Computed values

At the PBEsol level, Zn6CdSe7 (R3m, #160) (under biaxial strain of +1.5% in the (0001) plane) shows a volume of 24 Å³ per atom.